Calculated properties

Task: estimate the PBE result for monoclinic ordered Hf₀.₅Zr₀.₅NbO₄ (P2/m) (uniaxial [001] strain of +0.8%).
Answer: V/N 10.8 Å³/atom

Q: What does GW (G0W0@PBE) give for 1T-hafnium disulphide ((0001) plane strained biaxially by +2%)?
A: The computed direct gap Eg,dir is 2.971 eV.